We ran r2SCAN meta-GGA on Be on C's site next to interstitial H in C in Fd-3m (charge -1, Cs symmetry, atom: the defect's Be, with 1 H and 4 C as neighbours) and found that its maximum eigenvalue of the atom's 3×3 on-site Hessian block (all other atoms frozen) is 41.9 eV/Å², its middle eigenvalue of the on-site force-constant matrix with all other atoms held fixed is 40.3 eV/Å² and its self-force constant along the softest principal axis with the rest of the lattice frozen is 15.8 eV/Å².

When a Ge–Li defect pair (Ge_Ga–Li_Ga) in wurtzite GaN (charge -1, Cs symmetry, atom: the defect's Li, with 4 N as neighbours) is calculated with r2SCAN meta-GGA, the maximum eigenvalue of the atom's 3×3 on-site Hessian block (all other atoms frozen) is 6.17 eV/Å², the middle eigenvalue of the on-site force-constant matrix with all other atoms held fixed is 5.81 eV/Å² and the self-force constant along the softest principal axis with the rest of the lattice frozen is 5.17 eV/Å².

We ran r2SCAN meta-GGA on a Si–N defect pair (Si_Hf–N_i) in baddeleyite-type HfO2 (charge -1, at a 4-fold site of O, C1 symmetry, atom: the defect's Si, with 3 O and 1 N as neighbours) and found that its maximum eigenvalue of the atom's 3×3 on-site Hessian block (all other atoms frozen) is 42.0 eV/Å², its middle eigenvalue of the on-site force-constant matrix with all other atoms held fixed is 38.7 eV/Å² and its self-force constant along the softest principal axis with the rest of the lattice frozen is 26.2 eV/Å².

When a B–F defect pair (B_C–F_C) in 4H-SiC (4H polytype, charge +2, Cs symmetry, atom: the defect's F, with 1 Si as neighbours) is calculated with r2SCAN meta-GGA, the maximum eigenvalue of the atom's 3×3 on-site Hessian block (all other atoms frozen) is 6.73 eV/Å², the middle eigenvalue of the on-site force-constant matrix with all other atoms held fixed is 3.33 eV/Å² and the self-force constant along the softest principal axis with the rest of the lattice frozen is 3.15 eV/Å².

We ran r2SCAN meta-GGA on a Hf–H defect pair (Hf_Al–H_i) in alpha-Al2O3 (charge -2, C1 symmetry, atom: the defect's H, with 1 Al and 1 Hf as neighbours) and found that its maximum eigenvalue of the atom's 3×3 on-site Hessian block (all other atoms frozen) is 12.5 eV/Å², its middle eigenvalue of the on-site force-constant matrix with all other atoms held fixed is 11.2 eV/Å², its self-force constant along the softest principal axis with the rest of the lattice frozen is 4.30 eV/Å² and its decrease in harmonic zero-point energy on replacing hydrogen with deuterium is 84 meV.

When an O–O defect pair (O_i–O_i) in β-Si3N4 in P6_3/m, no. 176 (charge -2, C1 symmetry, atom: the defect's N, with 1 N and 2 Si as neighbours) is calculated with r2SCAN meta-GGA (remark: the defect has a further local mode, which wasn't calculated), the maximum eigenvalue of the atom's 3×3 on-site Hessian block (all other atoms frozen) is 49.1 eV/Å², the middle eigenvalue of the on-site force-constant matrix with all other atoms held fixed is 31.1 eV/Å² and the self-force constant along the softest principal axis with the rest of the lattice frozen is 10.2 eV/Å².

When N at an interstitial site (N_i) in α-quartz SiO2 in P3_221, no. 154 (charge 0, C1 symmetry, atom: the defect's N, with 1 O and 2 Si as neighbours) is calculated with r2SCAN meta-GGA, the maximum eigenvalue of the atom's 3×3 on-site Hessian block (all other atoms frozen) is 50.1 eV/Å², the middle eigenvalue of the on-site force-constant matrix with all other atoms held fixed is 45.0 eV/Å² and the self-force constant along the softest principal axis with the rest of the lattice frozen is 6.68 eV/Å².

We ran r2SCAN meta-GGA on a N–Si defect pair (N_Ge–Si_Ge) in diamond-cubic Ge (at the measured lattice, charge +1, C3v symmetry, atom: the defect's N, with 1 Si and 3 Ge as neighbours) and found that its maximum eigenvalue of the atom's 3×3 on-site Hessian block (all other atoms frozen) is 10.2 eV/Å², its middle eigenvalue of the on-site force-constant matrix with all other atoms held fixed is 5.95 eV/Å² and its self-force constant along the softest principal axis with the rest of the lattice frozen is 5.90 eV/Å².

When the C–vacancy pair (C_Si–V_Si) in diamond cubic Si (charge -1, Cs symmetry, atom: the defect's C, with 3 Si as neighbours) is calculated with r2SCAN meta-GGA, the maximum eigenvalue of the atom's 3×3 on-site Hessian block (all other atoms frozen) is 22.6 eV/Å², the middle eigenvalue of the on-site force-constant matrix with all other atoms held fixed is 22.1 eV/Å² and the self-force constant along the softest principal axis with the rest of the lattice frozen is 4.59 eV/Å².

When C at an interstitial site (C_i) in baddeleyite (ZrO2) (charge +2, C1 symmetry, atom: the defect's C, with 2 O and 2 Zr as neighbours) is calculated with r2SCAN meta-GGA, the maximum eigenvalue of the atom's 3×3 on-site Hessian block (all other atoms frozen) is 50.7 eV/Å², the middle eigenvalue of the on-site force-constant matrix with all other atoms held fixed is 42.6 eV/Å² and the self-force constant along the softest principal axis with the rest of the lattice frozen is 13.5 eV/Å².

When N on O's site in HfSiO4 in I41/amd (charge 0, Cs symmetry, atom: the defect's N, with 1 Si and 2 Hf as neighbours) is calculated with r2SCAN meta-GGA, the maximum eigenvalue of the atom's 3×3 on-site Hessian block (all other atoms frozen) is 41.4 eV/Å², the middle eigenvalue of the on-site force-constant matrix with all other atoms held fixed is 12.3 eV/Å² and the self-force constant along the softest principal axis with the rest of the lattice frozen is 6.38 eV/Å².

We ran r2SCAN meta-GGA on a vacancy–H defect pair (V_Ti–H_i) in anatase TiO2 (charge -3, C1 symmetry, atom: the defect's H, with 1 O as neighbours) and found that its maximum eigenvalue of the atom's 3×3 on-site Hessian block (all other atoms frozen) is 37.1 eV/Å², its middle eigenvalue of the on-site force-constant matrix with all other atoms held fixed is 3.31 eV/Å², its self-force constant along the softest principal axis with the rest of the lattice frozen is 1.37 eV/Å² and its decrease in harmonic zero-point energy on replacing hydrogen with deuterium is 83 meV.